Relaxed structures from a DFT study of these cases:
- an O vacancy with 2 N in place of 2 O beside it near the interface of Al2O3 on Al0.25Ga0.75N(0001)
- an O vacancy near the interface of Al2O3 on Al0.25Ga0.75N(0001)

They can include metastable forms and reference structures, such as a clean host or a free molecule. Learned potentials proposed many of the starting structures, and made any amorphous part.

A periodic cell (Al71Ga56H4N77O76, charge +3, net moment 1 μB), relaxed in r2SCAN:
284
Lattice="11.4785 0 0 -0.4415 11.47 0 -0.3357 -0.4538 23.5157" pbc="T T T"
N 3.472 0.898 0.016
N 5.561 3.185 0.039
N 2.514 4.017 0.119
N 10.933 4.803 0.129
N 7.822 5.501 0.073
N 0.786 10.098 0.07
N 0.341 1.69 0.207
N 8.708 2.408 0.171
N 4.691 6.3 0.212
N 6.898 8.601 0.193
N 6.521 0.17 0.324
N 1.717 7.091 0.288
N 3.924 9.336 0.251
N 9.095 10.933 0.342
N 10.018 7.854 0.352
Al 5.16 1.46 0.728
Ga 2.167 2.193 0.721
Ga 7.335 3.726 0.7
Ga 10.464 3.011 0.76
Ga 4.306 4.473 0.77
Ga 1.207 5.266 0.813
Ga 9.552 6.007 0.821
Ga 6.522 6.771 0.786
Ga 2.549 10.632 0.764
Ga 10.941 11.345 0.814
Al 8.266 0.725 0.895
Al 3.468 7.583 0.855
Ga 0.338 8.359 0.861
Ga 8.644 9.105 0.914
Al 5.643 9.843 0.862
N 5.169 1.389 2.679
N 2.153 2.168 2.699
N 10.513 2.967 2.718
N 7.394 3.724 2.702
N 4.314 4.49 2.729
N 6.519 6.797 2.745
N 3.397 7.56 2.743
N 2.55 10.665 2.729
N 8.235 0.678 2.779
N 1.239 5.303 2.767
N 9.608 6.013 2.779
N 0.39 8.303 2.806
N 8.718 9.091 2.834
N 5.653 9.89 2.756
N 10.942 11.366 2.762
Al 6.498 0.176 3.347
Al 3.44 0.928 3.332
Ga 0.37 1.693 3.344
Ga 8.733 2.469 3.35
Ga 5.631 3.189 3.313
Ga 2.549 3.972 3.336
Ga 10.953 4.746 3.374
Ga 7.828 5.503 3.358
Ga 4.749 6.282 3.353
Al 1.686 7.044 3.374
Ga 10.066 7.808 3.384
Ga 6.944 8.577 3.404
Ga 3.867 9.361 3.355
Ga 0.809 10.111 3.392
Ga 9.16 10.888 3.4
N 6.533 0.158 5.267
N 3.416 0.882 5.258
N 0.334 1.704 5.312
N 8.796 2.455 5.328
N 5.651 3.199 5.28
N 2.565 3.964 5.295
N 10.951 4.695 5.348
N 7.827 5.534 5.327
N 4.811 6.302 5.32
N 1.691 7.03 5.278
N 3.857 9.372 5.32
N 0.844 10.114 5.347
N 10.049 7.832 5.355
N 7 8.549 5.364
N 9.181 10.823 5.377
Ga -0.064 -0.098 5.941
Ga 8.296 0.663 5.918
Ga 5.181 1.416 5.884
Ga 2.118 2.183 5.93
Al 10.53 2.939 5.913
Ga 7.42 3.716 5.88
Ga 4.336 4.498 5.886
Ga 1.258 5.249 5.925
Ga 9.63 6.013 5.901
Al 6.543 6.8 5.904
Ga 3.453 7.565 5.926
Ga 0.376 8.315 5.921
Al 8.734 9.065 5.933
Ga 5.65 9.838 5.922
Al 2.568 10.617 5.923
N 10.537 2.876 7.834
N 7.457 3.671 7.846
N 4.31 4.478 7.841
N 6.569 6.798 7.804
N 2.595 10.585 7.835
N -0.022 -0.081 7.92
N 5.177 1.419 7.851
N 2.088 2.217 7.923
N 1.317 5.219 7.912
N 9.669 5.988 7.877
N 3.482 7.596 7.9
N 0.401 8.295 7.885
N 8.751 9.064 7.864
N 5.622 9.829 7.899
N 8.308 0.681 7.952
Al 8.789 2.463 8.388
Ga 5.65 3.207 8.417
Ga 11.005 4.678 8.411
Ga 7.857 5.49 8.378
Ga 4.815 6.27 8.435
Ga 10.114 7.797 8.443
Ga 9.253 10.835 8.446
Ga 6.479 0.148 8.453
Ga 3.41 0.903 8.498
Al 0.372 1.664 8.513
Al 2.615 3.956 8.479
Ga 1.731 7.034 8.518
Ga 6.969 8.566 8.53
Al 3.881 9.357 8.48
Ga 0.846 10.067 8.538
N 8.822 2.452 10.323
N 7.895 5.447 10.338
N 5.642 3.223 10.364
N 2.703 3.967 10.406
N 10.995 4.639 10.407
N 4.889 6.236 10.368
N 10.133 7.757 10.429
N 3.888 9.416 10.382
N 6.489 0.178 10.497
N 3.392 0.87 10.473
N 0.337 1.656 10.466
N 1.785 7.024 10.522
N 6.947 8.626 10.543
N 0.861 10.015 10.518
N 9.244 10.853 10.473
Ga 8.304 0.657 10.574
Ga 9.665 5.954 10.705
Ga 7.422 3.673 10.894
Ga 3.618 7.587 10.946
Ga 5.126 1.494 11.032
Al 10.517 2.903 10.993
Al 4.44 4.525 10.973
Ga 1.326 5.205 10.954
Ga 8.788 9.053 11.012
Ga 2.114 2.216 11.052
Al 5.588 9.891 11.082
Al 2.564 10.586 11.108
Ga -0.005 -0.176 11.171
Ga 6.631 6.739 11.159
Ga 0.415 8.22 11.2
O 7.329 3.207 12.714
O 4.848 4.719 12.739
O 4.365 7.535 12.674
O 10.377 2.957 12.809
O 1.123 5.042 12.763
N 7.612 6.459 12.813
O 9.217 9.04 12.812
O 5.242 10.09 12.8
O 4.714 1.96 12.866
O 2.512 10.813 12.888
O 1.834 2.436 12.961
O -0.256 10.849 13.01
O 0.241 7.879 13.108
H 8.569 0.465 13.579
Al 5.688 3.31 13.637
Al 0.452 3.616 13.61
Al 8.784 2.945 13.684
Al 4.199 6.089 13.705
Al 8.231 7.932 13.725
Al 5.217 8.563 13.91
Al 10.707 9.283 13.916
Al 4.023 10.909 13.893
Al 3.27 2.213 13.973
Al 0.781 6.366 13.998
Al 1.6 -0.255 14.179
O 8.762 1.135 14.253
O 10.832 5.206 14.379
O 2.603 6.273 14.398
N 6.891 8.693 14.679
O 4.163 3.506 14.844
O 5.496 0.422 14.934
O 3.111 0.69 14.944
O 9.515 7.481 14.946
O 4.032 9.435 14.922
O 5.125 6.819 14.963
O 0.501 0.831 15.126
O 6.69 2.842 15.114
O 8.865 3.916 15.086
Al 9.189 5.67 15.059
O 0.728 9.695 15.096
O 9.487 10.198 15.131
Al 10.28 0.421 15.275
O 0.874 3.418 15.326
Al 6.902 1.124 15.596
O 7.49 5.848 15.822
Al 7.922 9.668 15.845
O 0.762 6.347 15.987
Al 6.517 7.351 16.018
Al -0.089 4.788 16.195
Al 2.488 6.456 16.162
Al 7.355 4.107 16.299
O 7.785 -0.247 16.429
Al 4.428 0.802 16.452
O 10.188 1.533 16.586
Al 0.557 2.036 16.552
Al 4.227 3.893 16.59
Al 3.983 9.109 16.638
O 2.5 8.13 16.734
Al 0.971 9.125 16.746
O 9.873 5.73 16.822
Al 9.593 7.519 16.941
O 7.99 8.302 16.983
O 6.064 1.378 17.175
O 3.709 2.307 17.167
O 3.123 5.175 17.186
O 5.293 8.034 17.234
O 5.812 4.348 17.273
O 10.799 8.768 17.285
O 3.903 10.722 17.364
O -0.126 3.542 17.509
O 8.471 3.773 17.687
Al 9.588 2.458 17.949
Al 7.144 0.362 18.038
O 1.425 1.334 17.955
O 1.515 9.831 18.333
Al 9.032 5.288 18.605
O 8.499 1.182 18.666
O 9.643 7.125 18.843
Al 3.309 2.292 18.913
Al 5.028 7.608 18.947
Al 10.254 9.285 18.953
Al 1.496 -0.044 19.074
Al 5.829 4.564 19.104
O 5.884 10.717 19.114
O -0.666 10.981 19.133
O 2.107 3.639 19.195
Al 2.839 5.298 19.212
O 4.569 5.935 19.232
O 1.547 6.592 19.2
O 3.69 8.754 19.242
O 8.651 10.071 19.196
Al 0.279 3.432 19.324
Al 4.057 10.599 19.272
O 10.577 2.116 19.416
O 3.348 0.555 19.474
O 10.605 4.882 19.487
Al 1.881 8.398 19.492
Al 9.844 0.455 19.589
O 4.796 3.173 19.574
O 7.475 5.148 19.585
Al -0.274 6.621 19.73
Al 7.096 9.598 19.728
O 6.466 8.013 19.802
O 0.052 8.462 19.938
O 1.536 -0.339 21.008
O 6.697 1.995 21.231
O 0.52 3.57 21.201
O 2.971 5.117 21.151
O 3.929 10.541 21.192
O 9.293 0.561 21.302
O 2 8.573 21.317
O 3.353 2.232 21.411
O 5.741 4.704 21.406
Al 5.212 2.852 21.462
O 8.906 3.783 21.472
Al 7.552 5.063 21.532
O 10.769 6.311 21.473
O 7.217 9.684 21.495
Al 3.124 0.396 21.564
O 7.986 6.856 21.613
O 4.783 7.571 21.579
O 9.99 9.215 21.635
Al 0.436 9.53 21.64
Al 10.561 4.48 21.738
Al 8.309 2.057 21.797
Al 2.207 3.603 21.755
Al 6.59 8.004 21.765
Al 4.416 5.833 21.866
Al 3.619 8.923 21.903
Al 9.584 7.484 22.048
Al 8.721 10.418 22.038
H -0.004 1.209 22.701
H 6.222 -0.302 22.814
H 1.35 6.66 22.782

A periodic cell (Al71Ga56H4N77O76, charge +4), relaxed in r2SCAN:
284
Lattice="11.4785 0 0 -0.4415 11.47 0 -0.3357 -0.4538 23.5157" pbc="T T T"
N 3.474 0.893 0.028
N 2.517 4.01 0.124
N 10.918 4.789 0.107
N 7.814 5.489 0.111
N 0.783 10.091 0.069
N 0.34 1.681 0.208
N 8.7 2.395 0.195
N 4.683 6.288 0.231
N 6.896 8.581 0.204
N 6.513 0.145 0.349
N 1.707 7.082 0.289
N 3.919 9.326 0.251
N 5.586 3.165 0.444
N 10.009 7.844 0.351
N 9.089 10.923 0.35
Ga 2.162 2.183 0.729
Al 5.139 1.379 0.808
Ga 10.468 3.003 0.759
Ga 7.389 3.728 0.763
Ga 4.263 4.499 0.821
Ga 1.185 5.258 0.8
Ga 9.556 6.004 0.821
Ga 6.512 6.763 0.804
Ga 2.537 10.617 0.763
Ga 10.936 11.333 0.816
Al 8.258 0.705 0.912
Al 3.453 7.583 0.86
Ga 0.327 8.355 0.86
Ga 8.638 9.093 0.919
Al 5.636 9.816 0.873
N 5.147 1.362 2.742
N 2.132 2.163 2.709
N 10.497 2.963 2.721
N 2.53 10.657 2.732
N 8.22 0.67 2.794
N 7.387 3.723 2.77
N 4.288 4.487 2.791
N 1.213 5.296 2.761
N 9.592 6.007 2.786
N 6.501 6.789 2.771
N 3.378 7.553 2.753
N 0.37 8.297 2.806
N 8.701 9.079 2.841
N 5.639 9.873 2.767
N 10.929 11.361 2.763
Ga 5.612 3.17 3.346
Al 6.49 0.15 3.377
Al 3.402 0.912 3.363
Ga 0.348 1.683 3.364
Ga 8.737 2.448 3.381
Ga 2.5 3.962 3.36
Ga 10.932 4.739 3.396
Ga 7.822 5.512 3.395
Ga 4.729 6.292 3.387
Al 1.659 7.035 3.385
Ga 10.053 7.802 3.401
Ga 6.931 8.573 3.432
Ga 3.846 9.358 3.368
Ga 0.789 10.101 3.408
Ga 9.152 10.874 3.411
N 6.505 0.152 5.276
N 3.38 0.88 5.275
N 0.294 1.706 5.323
N 8.768 2.464 5.34
N 5.63 3.198 5.305
N 2.521 3.964 5.311
N 1.649 7.021 5.286
N 3.827 9.373 5.325
N 10.917 4.696 5.36
N 7.799 5.533 5.354
N 4.781 6.3 5.351
N 10.019 7.824 5.363
N 6.973 8.543 5.392
N 0.809 10.107 5.356
N 9.156 10.816 5.367
Ga 8.273 0.66 5.932
Ga 5.152 1.405 5.907
Ga 7.4 3.718 5.931
Ga 4.295 4.485 5.9
Ga 9.604 6.015 5.943
Al 6.516 6.798 5.944
Ga 3.4 7.574 5.932
Ga 5.616 9.843 5.947
Al 2.53 10.613 5.944
Ga 11.375 -0.1 5.967
Ga 2.076 2.177 5.959
Al 10.497 2.948 5.964
Ga 1.209 5.252 5.976
Ga 0.337 8.311 5.955
Al 8.715 9.069 5.96
N 4.252 4.46 7.839
N 2.554 10.58 7.844
N -0.069 -0.079 7.925
N 8.282 0.688 7.887
N 5.147 1.42 7.851
N 2.045 2.21 7.93
N 10.492 2.892 7.871
N 7.429 3.681 7.894
N 9.612 5.988 7.897
N 6.523 6.785 7.862
N 3.419 7.606 7.888
N 0.348 8.285 7.907
N 8.728 9.068 7.877
N 5.586 9.844 7.916
N 1.249 5.217 7.952
Ga 5.612 3.201 8.44
Ga 4.714 6.258 8.386
Ga 6.499 0.186 8.486
Ga 3.377 0.901 8.51
Al 0.321 1.664 8.543
Al 8.751 2.426 8.465
Al 2.553 3.945 8.506
Ga 10.92 4.696 8.536
Ga 7.847 5.489 8.467
Ga 10.066 7.775 8.525
Ga 6.95 8.599 8.498
Al 3.839 9.358 8.491
Ga 9.188 10.871 8.5
Ga 1.678 7.033 8.559
Ga 0.791 10.067 8.553
N 8.77 2.435 10.349
N 4.722 6.221 10.313
N 6.47 0.207 10.435
N 5.597 3.223 10.369
N 2.646 3.951 10.416
N 3.847 9.396 10.398
N 9.197 10.853 10.449
N 3.349 0.861 10.468
N 0.285 1.651 10.477
N 10.889 4.676 10.5
N 7.784 5.496 10.48
N 10.075 7.733 10.464
N 0.818 10.008 10.512
N 1.742 7.019 10.562
N 6.905 8.638 10.56
Ga 6.437 6.803 10.828
Ga 7.386 3.642 10.937
Ga 8.271 0.662 11.049
Ga 5.096 1.475 11.023
Al 10.454 2.899 11.047
Al 4.381 4.497 10.984
Ga 1.255 5.186 10.988
Ga 3.556 7.595 10.999
Ga 8.784 9.079 11.024
Al 5.55 9.964 11.014
Ga 2.06 2.194 11.066
Al 2.512 10.584 11.106
Ga -0.069 -0.191 11.183
Ga 9.577 5.986 11.19
Ga 0.355 8.222 11.221
H 8.317 0.594 12.601
O 4.926 4.756 12.699
O 4.702 7.507 12.673
O 5.237 10.243 12.725
O 7.331 3.263 12.754
O 1.156 4.98 12.788
O 9.169 9.007 12.824
O 4.678 1.952 12.851
O 10.365 2.898 12.857
O 2.488 10.776 12.874
O 1.795 2.382 12.956
N 8.859 6.117 12.981
O -0.269 10.779 12.992
O 0.211 7.842 13.102
Al 5.678 3.299 13.628
Al 0.434 3.574 13.651
Al 4.287 6.089 13.716
Al 8.357 7.767 13.72
Al 5.329 8.8 13.744
Al 8.763 2.785 13.752
Al 3.984 11.023 13.879
Al 3.224 2.225 13.975
Al 0.849 6.35 13.991
Al 10.685 9.25 13.954
O 2.652 6.452 14.194
Al 1.121 11.191 14.159
O 10.968 5.134 14.445
O 8.682 1.204 14.595
N 6.892 8.434 14.578
O 4.107 3.561 14.754
O 5.56 0.443 14.899
O 3.134 0.663 14.895
Al 9.271 5.571 14.896
O 4.137 9.465 14.859
O 9.647 7.499 14.963
O 0.447 0.787 15.101
O 6.63 2.872 15.098
O 8.938 3.84 15.105
O 0.744 9.662 15.089
O 9.474 10.145 15.146
Al 10.172 0.413 15.288
O 4.875 6.413 15.33
O 0.961 3.341 15.352
Al 7.072 1.084 15.478
O 7.543 5.801 15.647
Al 7.915 9.529 15.786
O 0.976 6.293 15.95
Al 2.766 6.481 16.014
Al 6.445 7.18 15.982
Al 7.434 4.072 16.211
Al 0.037 4.783 16.22
Al 4.599 0.831 16.41
O 7.26 11.005 16.433
Al 0.565 1.973 16.538
Al 4.302 3.953 16.481
Al 4.058 9.162 16.582
O 10.301 1.376 16.749
O 2.607 8.146 16.684
Al 1.031 9.058 16.715
O 9.945 5.691 16.8
Al 9.643 7.454 16.914
O 8.009 8.167 16.92
O 3.804 2.323 17.03
O 6.211 1.39 17.108
O 5.885 4.411 17.177
O 3.148 5.146 17.18
O 5.353 8.086 17.21
O 10.858 8.701 17.289
O 3.964 10.76 17.352
O -0.089 3.513 17.523
O 8.492 3.753 17.685
Al 7.188 0.283 17.971
O 1.553 1.345 17.968
Al 9.598 2.423 17.954
O 1.548 9.807 18.322
Al 9.069 5.258 18.572
O 8.496 1.143 18.675
Al 3.156 2.227 18.663
O 9.663 7.072 18.842
Al 5.849 4.611 18.937
Al 5.049 7.632 18.908
Al 10.296 9.281 18.915
Al 1.532 -0.079 19.085
Al 2.86 5.284 19.11
O 5.914 10.722 19.136
O -0.633 10.98 19.129
O 2.115 3.617 19.197
O 4.6 5.952 19.195
O 1.557 6.58 19.199
O 8.687 10.034 19.211
Al 0.285 3.411 19.33
O 3.718 8.762 19.268
Al 4.093 10.608 19.263
O 10.582 2.099 19.446
O 4.789 3.207 19.38
O 3.392 0.588 19.497
O 10.604 4.842 19.544
Al 1.904 8.381 19.488
Al 9.854 0.435 19.583
O 7.463 5.123 19.571
Al -0.259 6.61 19.731
Al 7.118 9.589 19.733
O 6.473 8.005 19.811
O 0.062 8.46 19.946
O 1.577 -0.34 21.011
Al 5.165 2.886 21.083
O 2.993 5.105 21.125
O 0.544 3.542 21.219
O 3.959 10.54 21.204
O 9.255 0.55 21.304
O 2.011 8.563 21.319
O 6.595 1.986 21.387
O 3.485 2.271 21.497
O 8.87 3.75 21.476
O 5.715 4.633 21.451
Al 7.53 5.03 21.485
O 10.774 6.305 21.48
O 7.224 9.658 21.509
Al 3.178 0.403 21.555
O 7.973 6.813 21.629
O 4.792 7.544 21.605
Al 0.446 9.518 21.627
Al 2.238 3.607 21.74
Al 10.554 4.461 21.684
O 9.996 9.203 21.658
Al 8.277 2.036 21.815
Al 6.588 7.982 21.756
Al 4.411 5.812 21.869
Al 3.631 8.913 21.889
Al 9.58 7.469 22.039
Al 8.723 10.401 22.041
H -0.001 1.208 22.701
H 6.189 -0.312 22.838
H 1.339 6.659 22.784

A periodic cell (Al71Ga56H4N77O76, charge +4), relaxed in r2SCAN:
284
Lattice="11.4785 0 0 -0.4415 11.47 0 -0.3357 -0.4538 23.5157" pbc="T T T"
N 3.478 0.905 0.024
N 2.516 4.02 0.125
N 10.917 4.801 0.103
N 7.813 5.502 0.106
N 0.783 10.101 0.063
N 0.342 1.691 0.203
N 8.699 2.408 0.19
N 4.684 6.3 0.228
N 6.897 8.592 0.2
N 3.921 9.338 0.248
N 6.515 0.157 0.345
N 1.708 7.093 0.284
N 10.009 7.856 0.347
N 9.091 10.934 0.345
N 5.587 3.177 0.441
Ga 2.164 2.191 0.727
Al 5.142 1.391 0.805
Ga 10.468 3.012 0.754
Ga 7.39 3.741 0.761
Ga 4.265 4.51 0.817
Ga 1.184 5.269 0.797
Ga 9.555 6.016 0.817
Ga 6.514 6.775 0.801
Ga 2.538 10.628 0.758
Ga 10.937 11.344 0.811
Al 8.261 0.717 0.908
Al 3.454 7.594 0.856
Ga 0.328 8.366 0.855
Ga 8.639 9.106 0.915
Al 5.639 9.828 0.87
N 5.152 1.371 2.738
N 2.136 2.17 2.705
N 10.501 2.97 2.715
N 3.381 7.562 2.748
N 2.534 10.667 2.726
N 8.224 0.679 2.789
N 7.392 3.731 2.767
N 4.293 4.495 2.786
N 1.217 5.305 2.755
N 9.596 6.017 2.78
N 6.506 6.798 2.766
N 0.374 8.307 2.8
N 8.705 9.089 2.837
N 5.643 9.882 2.762
N 10.933 11.37 2.758
Ga 5.616 3.178 3.342
Al 6.495 0.16 3.373
Al 3.408 0.922 3.36
Ga 0.351 1.692 3.359
Ga 8.741 2.457 3.378
Ga 2.504 3.97 3.353
Ga 10.935 4.746 3.388
Ga 7.826 5.521 3.389
Ga 4.734 6.302 3.38
Al 1.663 7.045 3.379
Ga 10.057 7.812 3.394
Ga 6.936 8.583 3.426
Ga 3.851 9.368 3.362
Ga 0.793 10.111 3.401
Ga 9.156 10.885 3.408
N 6.513 0.159 5.271
N 3.389 0.888 5.271
N 0.302 1.713 5.319
N 8.776 2.467 5.336
N 5.637 3.201 5.301
N 2.528 3.97 5.302
N 7.807 5.539 5.347
N 4.788 6.307 5.343
N 1.654 7.028 5.278
N 3.834 9.382 5.318
N 0.816 10.116 5.349
N 10.923 4.7 5.351
N 10.025 7.832 5.355
N 6.98 8.551 5.385
N 9.163 10.825 5.365
Ga 8.277 0.665 5.933
Ga 5.161 1.409 5.909
Ga 7.408 3.721 5.921
Ga 4.302 4.49 5.89
Ga 9.613 6.022 5.931
Al 6.525 6.805 5.934
Ga 3.406 7.583 5.922
Ga 0.344 8.321 5.945
Ga 5.624 9.851 5.941
Al 2.537 10.622 5.939
Ga 11.383 -0.092 5.963
Ga 2.085 2.184 5.955
Al 10.504 2.953 5.959
Ga 1.215 5.257 5.965
Al 8.723 9.077 5.954
N 4.262 4.461 7.828
N 6.537 6.79 7.849
N 2.563 10.59 7.836
N -0.058 -0.071 7.923
N 8.285 0.688 7.891
N 5.161 1.418 7.856
N 2.056 2.216 7.925
N 10.501 2.895 7.868
N 7.44 3.68 7.883
N 1.257 5.22 7.938
N 9.628 5.994 7.882
N 3.427 7.614 7.875
N 0.356 8.296 7.894
N 8.74 9.075 7.872
N 5.598 9.849 7.907
Ga 5.622 3.204 8.431
Ga 7.864 5.488 8.441
Ga 4.723 6.263 8.365
Ga 6.504 0.179 8.508
Ga 3.387 0.907 8.511
Al 0.334 1.672 8.54
Al 8.76 2.426 8.461
Al 2.562 3.952 8.496
Ga 10.929 4.7 8.528
Ga 1.682 7.038 8.539
Ga 10.079 7.779 8.513
Ga 6.961 8.607 8.487
Al 3.85 9.369 8.484
Ga 9.2 10.878 8.495
Ga 0.805 10.074 8.55
N 8.782 2.43 10.347
N 4.739 6.227 10.285
N 5.611 3.226 10.359
N 2.653 3.963 10.408
N 7.811 5.488 10.444
N 3.857 9.41 10.377
N 9.216 10.862 10.445
N 6.474 0.181 10.471
N 3.361 0.874 10.47
N 0.302 1.663 10.476
N 10.896 4.68 10.495
N 1.734 7.021 10.527
N 10.092 7.735 10.451
N 0.836 10.016 10.512
N 6.927 8.629 10.554
Ga 6.467 6.79 10.757
Ga 7.401 3.646 10.918
Ga 5.11 1.48 11.026
Al 10.465 2.905 11.043
Al 4.392 4.508 10.964
Ga 1.259 5.197 10.975
Ga 3.539 7.603 10.964
Ga 8.805 9.085 11.005
Ga 8.281 0.657 11.051
Ga 2.075 2.209 11.068
Al 5.555 9.923 11.068
Al 2.535 10.592 11.11
Ga -0.047 -0.178 11.179
Ga 9.581 5.993 11.179
Ga 0.37 8.227 11.209
H 8.346 0.597 12.605
O 4.407 7.496 12.64
O 7.357 3.308 12.744
O 4.903 4.767 12.684
O 4.714 2.001 12.84
O 1.18 5.021 12.786
O 9.264 9.038 12.792
O 5.238 10.066 12.78
O 10.389 2.92 12.854
O 2.529 10.804 12.88
O 1.828 2.413 12.969
N 8.853 6.167 12.964
O -0.215 10.83 12.992
O 0.272 7.873 13.111
Al 5.705 3.343 13.609
Al 0.459 3.599 13.649
Al 8.781 2.816 13.745
Al 4.196 6.064 13.705
Al 8.402 7.841 13.694
Al 5.245 8.552 13.865
Al 10.745 9.304 13.941
Al 4.046 10.916 13.88
Al 3.28 2.231 13.96
Al 0.822 6.364 14.004
Al 1.606 -0.226 14.169
O 10.954 5.163 14.427
O 2.614 6.313 14.415
N 6.972 8.552 14.538
O 8.695 1.233 14.576
O 4.123 3.606 14.757
O 5.573 0.427 14.869
O 3.157 0.691 14.912
Al 9.241 5.613 14.859
O 4.098 9.433 14.912
O 5.121 6.79 14.964
O 9.668 7.517 14.959
O 0.467 0.832 15.107
O 6.642 2.889 15.083
O 8.947 3.873 15.098
O 0.777 9.712 15.099
O 9.525 10.188 15.123
Al 10.191 0.455 15.274
O 0.921 3.388 15.371
Al 7.071 1.099 15.458
O 7.548 5.827 15.653
Al 7.957 9.6 15.748
Al 6.558 7.287 15.953
O 0.789 6.349 16.058
Al 7.43 4.099 16.2
Al -0.071 4.778 16.222
Al 2.512 6.474 16.181
Al 4.575 0.813 16.375
O 7.298 11.058 16.427
Al 0.555 2 16.548
Al 4.272 3.927 16.498
Al 4.035 9.129 16.621
Al 1.008 9.14 16.742
O 10.294 1.391 16.751
O 9.875 5.703 16.817
O 2.546 8.152 16.753
Al 9.663 7.486 16.894
O 8.03 8.223 16.894
O 3.778 2.312 17.028
O 6.182 1.394 17.081
O 5.853 4.448 17.142
O 3.156 5.169 17.189
O 5.35 8.044 17.202
O 10.841 8.762 17.293
O 3.952 10.755 17.348
O -0.134 3.523 17.534
O 8.461 3.757 17.684
Al 7.175 0.312 17.958
O 1.527 1.369 17.991
Al 9.583 2.437 17.958
O 1.548 9.853 18.346
Al 9.054 5.283 18.554
O 8.477 1.165 18.681
Al 3.138 2.233 18.665
O 9.672 7.119 18.84
Al 5.846 4.63 18.912
Al 5.059 7.634 18.908
Al 10.269 9.28 18.937
Al 1.509 -0.053 19.113
O 5.9 10.747 19.123
O 2.103 3.635 19.189
Al 2.865 5.29 19.167
O 4.598 5.96 19.21
O 1.565 6.59 19.203
O 3.722 8.77 19.244
O 8.668 10.058 19.217
Al 4.08 10.624 19.25
O -0.649 10.986 19.157
Al 0.268 3.426 19.333
O 4.782 3.231 19.366
O 3.385 0.607 19.502
O 10.566 2.113 19.455
O 10.59 4.867 19.537
Al 1.907 8.399 19.481
Al 9.835 0.447 19.584
O 7.452 5.15 19.556
Al -0.26 6.627 19.729
Al 7.098 9.622 19.738
O 6.475 8.029 19.809
O 0.07 8.474 19.945
O 1.573 -0.317 21.024
Al 5.163 2.904 21.07
O 2.992 5.113 21.13
O 0.54 3.564 21.215
O 3.957 10.55 21.194
O 9.244 0.564 21.306
O 2.018 8.581 21.311
O 6.59 2 21.376
O 3.484 2.289 21.49
O 8.864 3.768 21.469
O 5.714 4.645 21.451
Al 7.525 5.046 21.48
O 10.775 6.32 21.478
O 7.211 9.68 21.513
Al 3.183 0.418 21.553
O 7.972 6.827 21.622
O 4.792 7.557 21.6
O 9.99 9.215 21.646
Al 0.447 9.531 21.622
Al 2.232 3.615 21.748
Al 10.547 4.479 21.684
Al 8.271 2.051 21.81
Al 6.589 7.998 21.754
Al 4.416 5.826 21.871
Al 3.634 8.928 21.889
Al 9.578 7.482 22.036
Al 8.718 10.415 22.038
H 0.001 1.216 22.696
H 6.193 -0.301 22.834
H 1.339 6.67 22.778
